Simulation summary

A 2D sheet of trigonal ScGe<sub>2</sub>SbSe<sub>5</sub> [P3m1, No. 156] (number of layers: 1) was studied in LDA (remark: doubtful: it includes the strain energy of another functional's geometry), where its formation energy per atom equals -0.60 eV per atom.

orthorhombic In<sub>2</sub>GaN<sub>2</sub>As [Imm2, No. 44] was studied in PBEsol, where its formation energy per atom equals 0.01 eV per atom.

Within PET-OMAD-S (machine-learned potential), cubic ordered Sn<sub>0.375</sub>Si<sub>0.625</sub> [P-43m, No. 215] is found to have a formation energy per atom of 0.13 eV per atom.

trigonal ordered Cd<sub>0.5</sub>Hg<sub>0.5</sub>S<sub>0.5</sub>Te<sub>0.5</sub> [P3m1, No. 156] was studied in PBE (remark: doubtful: it includes the strain energy of another functional's geometry), where its formation energy per atom equals -0.23 eV per atom.